Formula, Space group, Case, Functional, Remark, Result
"Zn₂SnO₄ (P₄₁₂₂):Mo_Sn 25%, 3.1×10²¹ cm⁻³", -, "periodic dopants in the neutral charge state, lattice vectors of the r2SCAN-relaxed undoped host, spin-orbit effects omitted", DFT-r2SCAN, not checked against measurements, projection of the CBM state onto Mo 5.5 %; exchange splitting of the conduction band minimum (minority minus majority spin) 0.039 eV
individual Sb atom on the (110) surface of Nb, -, -, transition-state theory on RPBE with r2SCAN+rVV10's prefactor, the same calculation in r2SCAN+rVV10 missed its lab check on barriers, "rate constant k_hop(25 °C) per path, easiest direction 1.4e+06 s⁻¹; rate constant k_hop(100 °C) per path, easiest direction 2.4e+07 s⁻¹; rate constant k_hop(250 °C) per path, easiest direction 5.9e+08 s⁻¹; rate constant k_hop(400 °C) per path, easiest direction 3.5e+09 s⁻¹"
SiGe (F-43m) with Zn on 6.25% of the Si sites (1.5×10²¹ cm⁻³), -, "ordered alloy, periodic array of neutral dopants, at the undoped r2SCAN lattice, site symmetry -43m", DFT-r2SCAN, not checked against measurements, average bond length around Zn 2.417 Å; displacement Δr of Zn relative to the host lattice site 0.00 Å; average distance from the original host atom to its nearest neighbors before substitution 2.402 Å
CF₂ on AlN(0001) with F:top-Al = 3:4, -, "coverage 1.00 per nm², reacted: split into C (on Al and N) and 2 × F (on Al), 2 C-F bonds opened", r2SCAN+rVV10, not checked against measurements; the slab has an unscreened polarization field; other products may be lower, reactive adsorption energy from the gas (negative if exothermic) -4.98 eV
α-cristobalite SiO2(101) with 4.9 single silanols per nm², -, "band of the Si-O stretch of O bonded to Hf and Si (mixed with the bend of OH bonded to Hf and Si; one mode per cell) at the reacting site after the step O-HfCl3* + Me2NNH2 → O-HfCl2(NHNMe2)* + HCl (earlier: HfCl4 binds at O-H and loses Cl as HCl), 1.6 nm² cell", r2SCAN+rVV10, not checked against measurements; the product may have lower forms, IR band intensity per simulation cell (electric field along the surface normal) 470 km/mol
gaseous ScPhCl2, -, name: dichloro(phenyl)scandium, binary-encounter-Bethe (BEB) theory on G0W0 levels//ωB97X-D3(BJ), not checked against measurements, total electron impact ionisation cross-section at 70 eV 24.2 Å²; total electron impact ionisation cross-section at 100 eV 23.3 Å²; total electron impact ionisation cross-section at 200 eV 18.2 Å²; total electron impact ionisation cross-section at 500 eV 10.5 Å²; total electron impact ionisation cross-section at 1000 eV 6.37 Å²
MgO, Fm-3m, "Ga on Mg's site next to a vacancy of Mg, in its lowest form at each charge", HSEsol, the supercell may bias an open shell's anisotropy; not checked against measurements, "minimum dE_f/dε over defect orientations for biaxial tensile strain in the (001) plane, q = +1, EF at the VBM -32 meV/%; (dE_f/dε_∥)_max over orientations, (001) biaxial strain, tension positive, q = +1, EF = E_VBM 6 meV/%; lowest slope of formation energy vs. tensile strain among defect orientations, uniaxial stress along [110], charge +1, Fermi level at the valence band maximum -21 meV/%; max. dE_f/dε over orientations (uniaxial stress ∥ [110], tensile ε > 0, q = +1, EF = E_VBM) 3 meV/%"
In-Zn-O in the amorphous phase (In:Zn at. ratio 1:2), -, "Zn atom (bonded to 4 O; 3.71 Å from the defect) at interstitial H (charge +1; as a hydroxyl; nearest metals Zn at 2.4 Å, Zn at 2.4 Å, Zn at 2.5 Å, Zn at 2.6 Å and In at 2.8 Å)", DFT-r2SCAN, "not checked against measurements; a learned potential made the glass; without the cell's charged background, about 0.2 eV higher per unit of positive charge; with the core hole its sign may differ", initial-state ΔBE(Zn 1s) vs. the Zn mean in the defect-free film -0.10 eV; initial-state Zn 1s core-level binding energy shift relative to the same atom in the defect-free structure 0.02 eV
gaseous WO2(NMe2), -, name: (dimethylamido)dioxotungsten, binary-encounter-Bethe (BEB) theory on G0W0 levels//ωB97X-D3(BJ), not checked against measurements, "kiz (Maxwellian, Te = 2 eV) 3.6e-16 m³/s; kiz (Maxwellian, Te = 3 eV) 3e-15 m³/s; kiz (Maxwellian, Te = 5 eV) 2e-14 m³/s; kiz (Maxwellian, Te = 10 eV) 1.1e-13 m³/s"
theta-aluminum oxide, -, "Ga dopant on an Al site paired with an O-site vacancy, charge +1, spin 1/2, on the Al site with 4 O at a mean 1.77 Å and the O site with 3 Al at a mean 1.83 Å, about Cs symmetry, nucleus: O with 1 Ga at 1.87 Å and 3 Al at 1.92 to 1.97 Å, 1.87 Å from the atom with the most spin", DFT-HSE06, this charge is never the stable one, isotropic part of the ¹⁷O hyperfine tensor -20.7 MHz; ¹⁷O dipolar hyperfine coupling T (A∥ = a_iso + 2T) -6.13 MHz; ¹⁷O quadrupole coupling constant -2.84 MHz; quadrupole asymmetry parameter 0.09; integrated spin magnetization in the atom's Voronoi volume 0.034 electrons; Ns↑ − Ns↓ in the atom's PAW sphere 0.003 electrons
pristine (0001) facet of β-phase Si₃N₄, -, "O atom (in C3H7O; bonded to C, and to Si of the surface) of reacted iPrOH (split into C3H7O (on Si) and H (on N)), adsorption density 0.67 nm⁻²", r2SCAN on r2SCAN+rVV10 geometries, "the surface is metastable, as it has a lower form; other products may be lower", "net Bader charge of the oxygen atom in the ground state -1.41 e; net Bader charge of the core-ionized oxygen atom, core-hole charge included -0.80 e; Bader electrons gained by the adsorbate upon core-hole creation (overestimates the charge transfer) 0.18"
wurtzite gallium(III) nitride, -, "Pb dopant on a Ga site, charge 0, spin 1/2, about C3v symmetry, nucleus: Ga with 4 N at 1.93 to 1.96 Å, 5.26 Å from the atom with the most spin, mean of 3 alike", r2SCAN on HSE06 geometries, the isotropic part lacks core polarization; in a test radical the isotropic part was over 25% off the all-electron value, isotropic hf interaction constant a of ⁶⁹Ga -14.4 MHz; dipolar hyperfine coupling T(⁶⁹Ga) (A∥ = A_iso + 2T) 1.90 MHz